First-principles data

Formula  Space group  Case  Functional  Remark  Result
Sc5Ni3  P4/mmm, #123  -  DFT-PBEsol  -  electronic density of states near the Fermi level (within about 0.2 eV) 1.044 states/eV per atom
A15 V3Al  -  [110] axis strained uniaxially by -0.75%  DFT-PBEsol  -  electronic density of states near the Fermi level (within about 0.2 eV) 1.565 states/eV per atom; maximum atom-resolved spin moment 0.000 Bohr magnetons; energy relative to the unstrained structure -4.958 meV atom⁻¹; σ (uniaxial, tension positive) 0.295 GPa
Mo3STe5  P3m1, #156  -  rVV10  -  electronic density of states near the Fermi level (within about 0.2 eV) 0.455 states/eV per atom; arithmetic mean of the Voigt and Reuss shear moduli 20.78 GPa; Hill Young's modulus EH 53.17 GPa; stiffness matrix element C11 115.9 GPa; stiffness matrix element C12 9.14 GPa; stiffness matrix element C13 24.10 GPa
FeGeO3  Pmma, #51  fixed CuGeO3 cell  rVV10  doubtful: two programs disagree under rVV10  electronic density of states near the Fermi level (within about 0.2 eV) 0.408 states/eV per atom
IrCuAl2  P4/mmm, #123  -  DFT-PBEsol  -  electronic density of states near the Fermi level (within about 0.2 eV) 0.272 states/eV per atom; average band velocity magnitude at EF 6.861 10⁵ m/s; arithmetic mean of the Voigt and Reuss shear moduli 82.28 GPa; Hill Young's modulus EH 214.3 GPa; νH 0.302; longitudinal acoustic velocity (polycrystalline average) 5.448 km/s
HfNi6Al  P-6m2, #187  -  rev-vdW-DF2  -  electronic density of states near the Fermi level (within about 0.2 eV) 0.834 states/eV per atom
TaC  P-62m  -  r2SCAN+D3(BJ)  -  electronic density of states near the Fermi level (within about 0.2 eV) 0.535 states/eV per atom
ZrTaAlC  P63mc, #186  -  DFT (LDA)  -  electronic density of states near the Fermi level (within about 0.2 eV) 0.329 states/eV per atom
BaZn4La  F-43m, #216  -  DFT-HSE06  -  electronic density of states near the Fermi level (within about 0.2 eV) 0.685 states/eV per atom
fluorite-type CoSi2  Fm-3m, #225  uniaxial [111] strain of -3%, laterally clamped  r2SCAN-L  -  electronic density of states near the Fermi level (within about 0.2 eV) 0.334 states/eV per atom; average band velocity magnitude at EF 7.472 10⁵ m/s; energy relative to the unstrained structure 12.90 meV atom⁻¹; σ (uniaxial, tension positive) -10.44 GPa
Ca4Pd  Pm-3m  -  DFT-PBEsol  -  electronic density of states near the Fermi level (within about 0.2 eV) 0.686 states/eV per atom; arithmetic mean of the Voigt and Reuss shear moduli 14.32 GPa; Hill Young's modulus EH 36.58 GPa; stiffness matrix element C11 54.05 GPa; stiffness matrix element C12 14.05 GPa; stiffness matrix element C44 11.42 GPa
InSb  I4/m, #87  fixed InBi cell  HISS  doubtful  electronic density of states near the Fermi level (within about 0.2 eV) 0.454 states/eV per atom